We ran r²SCAN+rVV10 on SbBSeS3 (Cmcm) and found that its formation energy is -0.07 eV atom⁻¹. We ran r²SCAN on Cs2Sr(TeO4)(TeO3) (P3m1) and found that its volumetric mass density is 4.16 g/cc, its energy relative to the most stable decomposition products is 60 meV/atom and its cohesive energy per atom is 4.03 eV atom⁻¹. When CoNi3Pt2 (P4/mmm) is calculated with r²SCAN, the volumetric mass density is 14.01 g/cc, the energy relative to the most stable decomposition products is 56 meV/atom, the cohesive energy per atom is 5.06 eV atom⁻¹ and the DOS at the Fermi level is 1.03 per eV per atom. We ran r²SCAN+U on K13Fe17O32 (I-4) and found that its calculated minimum direct energy gap is 1.83 eV. When KMn3CuAs3 (P4mm) is calculated with r²SCAN, the magnetic moment per atom is 0.00 μB/atom. We ran r²SCAN+U on NiMoO3 (Pm) and found that its mean atomic volume is 10.7 A^3/atom. We ran r²SCAN on Ti5FeSb3 (P6_3/mcm) and found that its volumetric mass density is 6.94 g/cc, its cohesive energy per atom is 4.48 eV atom⁻¹ and its DOS at the Fermi level is 0.70 per eV per atom. We ran r²SCAN on ZrPd4Pt (Cmmm) and found that its magnetic moment per atom is 0.00 μB/atom. When ZnNiGeO4 (Imma) is calculated with r²SCAN+U, the calculated minimum direct energy gap is 1.84 eV. We ran r²SCAN+DMFT at 600 K, paramagnetic on La5V2O12 (C2) and found that its maximum root-mean-square z component of the instantaneous local moment in DMFT is 1.57 Bohr magnetons and its maximum persistent local moment μ_loc (one Cartesian component, paramagnetic DMFT) is 0.97 Bohr magnetons. We ran r²SCAN on CaMnHf2Se6 (P-31m) and found that its magnetic moment per atom is 0.00 μB/atom. We ran r²SCAN on PdNbO4 (P2/c) and found that its formation energy is -1.80 eV atom⁻¹. When LaYCrO6 (P-1) is calculated with r²SCAN, the volumetric mass density is 5.16 g/cc and the cohesive energy per atom is 6.19 eV atom⁻¹. We ran r²SCAN+rVV10 on CuCrVSe4 (Imma) and found that its largest atom-resolved magnetic moment is 2.89 Bohr magnetons, its saturation magnetization is 0.35 T, its magnitude of the spin polarization at the Fermi level is 60 % and its E(lowest non-FM order) − E(FM) is 40 meV per magnetic atom. When Fe2IrGa (P4/mmm) is calculated with r²SCAN, the volumetric mass density is 11.79 g/cc, the energy relative to the most stable decomposition products is 36 meV/atom, the cohesive energy per atom is 5.07 eV atom⁻¹ and the DOS at the Fermi level is 0.48 per eV per atom. We ran r²SCAN+rVV10 on ScCd2Sn (P4/mmm) and found that its volumetric mass density is 7.55 g/cc, its energy relative to the most stable decomposition products is -17 meV/atom, its cohesive energy per atom is 2.97 eV atom⁻¹ and its DOS at the Fermi level is 0.31 per eV per atom.